compound & symmetry & system & method & remark & result \\
\hline
K2PbSeTe & P21/m, no. 11 & - & HSEsol & - & calculated smallest direct gap 1.801 eV \\
intermetallic IrNiCuAl & F-43m, no. 216 & - & BEEF-vdW & - & density of states within about 0.2 eV of the Fermi level 0.456 states/eV per atom; mean Fermi velocity 4.445 10⁵ m/s \\
L12 TaRh3 & Pm-3m & (111) surface, 4.4 Å film & DFT (PBEsol) & - & surface energy 2.63 J/m² \\
ordered TlBr0.8I0.2 & C2/m, no. 12 & (110)-oriented surface, 8.9 Å slab & hybrid DFT (HSE06) & - & calculated smallest direct gap 3.527 eV \\
intermetallic PtCu3 & Pm-3m, no. 221 & (111)-oriented surface, 4.2 Å slab & PET-MAD-S 1.6 (machine-learned potential) & - & surface energy 1.69 J/m² \\
ferrous pyrophosphate (Fe2P2O7) & C2/m, no. 12 & (010)-oriented surface, 12.0 Å slab & PET-OMat-S (machine-learned potential) & - & surface energy 0.69 J/m² \\
BaPt4B4 & I4/m & (001) surface, 3.5 Å film & PET-OMat-S (machine-learned potential) & - & surface energy 0.92 J/m² \\
aluminum chloride (AlCl3) & - & Sn atom occupying an Al lattice site (Sn_Al) in a sheet, on 1 of 8 sublattice sites & r2SCAN+rVV10 & - & substitution energy 3.47 eV \\
TeO2 & Ima2 & (010) surface, 13.1 Å film & LAK & - & ionization potential 7.10 eV \\
intermetallic Fe8Zn & I4/mmm, no. 139 & (110)-oriented surface, 11.9 Å slab & optPBE-vdW & doubtful: it includes the strain energy of another functional's geometry & surface energy 2.57 J/m² \\
SrZn3Ga9 & P-1 & neutral Ga vacancy (next to 10 Ga, 1 Sr and 3 Zn), 26-atom cell & DFT (PBEsol) & - & mean outward shift of the defect site's first shell of neighbours -0.074 Å; largest shift of a host atom 0.259 Å \\
Cd4ZnS4Se & Imm2, no. 44 & - & PET-OMAD-S (machine-learned potential) & - & volume 24.2 Å³ per atom \\
barium indate (Ba2In2O5) & P4/mmm, no. 123 & - & BEEF-vdW & - & elastic constant C44 35.56 GPa \\
scandium indium gallium nitride Sc2In3Ga3N8 & Cm, no. 8 & neutral Ga vacancy (V_Ga) (site 3 of 3), supercell size: 32 atoms & DFT (r2SCAN) & doubtful: the cell, or its vacuum, may be too small for this result & calculated widest gap near the Fermi level 0.410 eV; calculated gap between filled and empty levels 0.410 eV \\
dimagnesium carbide (Mg2C) & Fm-3m, no. 225 & Ge atom occupying a Mg lattice site (Ge_Mg), on 1 of 32 sublattice sites & DFT (r2SCAN) & - & lattice constant a 5.414 Å; mean distance from the doped site to its 4 nearest neighbours 2.186 Å; change in volume per atom -0.443 % \\
MgAuSb & F-43m & (110) surface, 6.8 Å film & SevenNet-l3i5 (machine-learned potential) & - & surface energy 0.41 J/m² \\
Al2PN & Cm, no. 8 & (010)-oriented surface, 5.2 Å slab & DFT (r2SCAN) & - & mean distance to the nearest neighbour 1.951 Å; distance between the film's outermost nuclei 4.300 Å; shortest distance between two atoms 1.792 Å \\
Cd4SeTe2S & Pm & - & DFT (r2SCAN) & - & density 5.453 g/cm³; mean distance to the nearest neighbour 2.651 Å; lattice constant a 7.692 Å; lattice constant b 4.446 Å; lattice constant c 7.699 Å; β of the conventional cell 109.4 ° \\
intermetallic SrHfPd2 & P4/mmm, no. 123 & neutral Sr-on-Pd antisite defect (Sr_Pd), supercell size: 32 atoms & DFT (PBEsol) & - & density of states within about 0.4 eV of the Fermi level 0.622 states/eV per atom \\
LuScO2 & R-3m & (11-20) surface, 6.9 Å film & MS-B86bl & - & work function 2.39 eV \\
tantalum boride Ta3B2 & - & thin film exposing the (101) face, approximately 9 Å thick & HISS & - & work function 3.86 eV \\
scandium silicide Sc3Si2 & P4/mbm, no. 127 & As atom occupying a Si lattice site (As_Si), on 1 of 12 sublattice sites & vdW-DF3-opt2 & doubtful: it includes the strain energy of another functional's geometry & substitution energy -0.94 eV \\
Ga5N3Se3 & Pmm2 & - & DFT (PBEsol) & - & reflectance at 589 nm 29.51 %; refractive index at 589 nm 3.282; extinction coefficient at 589 nm 0.536; refractive index at 193 nm 2.066; extinction coefficient at 193 nm 2.125 \\
Ba2NiB2O6 & C2/m, no. 12 & - & SevenNet-l3i5 (machine-learned potential) & without LO-TO splitting & top optical phonon 1152 cm⁻¹ \\
In4AlP2Sb3 & Imm2 & - & DFT (PBEsol) & - & elastic Debye temperature 236.8 K \\
In3AlGa3P2As5 & Cm & - & DFT (r2SCAN) & - & hole mass (harmonic mean over directions) 0.154 m_e; shear modulus (Hill average) 39.67 GPa; Young's modulus (Hill average) 99.83 GPa; energy of mixing from In3Al4P2As5 and In3Ga4P2As5 in the Cm structure 0.481 meV/atom; Poisson's ratio (Hill average) 0.258; Vickers hardness (empirical estimate) 5.991 GPa \\
silver gold telluride AgAuTe & C2/m, no. 12 & (001)-oriented surface, 5.6 Å slab & PET-OMat-S (machine-learned potential) & - & surface energy 0.21 J/m² \\
francium thorium iodide Fr2ThI6 & P-3m1, no. 164 & - & hybrid DFT (HSE06) & - & calculated smallest direct gap 4.103 eV \\
Zr2S3 & C2/m & - & hybrid DFT (HSE06) & - & density of states within about 0.2 eV of the Fermi level 0.400 states/eV per atom \\
intermetallic ZrTi4Ir & C2/m, no. 12 & - & DFT (PBEsol) & - & volume 16.7 Å³ per atom \\
intermetallic Ti2WCu & P4/mmm, no. 123 & neutral W-on-Ti antisite defect (W_Ti), 32-atom supercell, referenced to the pure elements & r2SCAN+rVV10 & - & defect formation energy 0.50 eV \\
molybdenum diarsenide (MoAs2) & Cmc21, no. 36 & - & r2SCAN+SOC & - & density of states within about 0.2 eV of the Fermi level 0.172 states/eV per atom \\